ordered Cs0.5Rb0.5NaSe (P4mm)
functional: RPA@r2SCAN
formation energy: -1.34 eV/atom

ordered Sc0.5Ga0.5N (P3m1), -1.5% uniaxial strain along [1-100]
functional: DFT-r2SCAN
lowest optical phonon at the zone centre (negative if imaginary): 145.0 cm⁻¹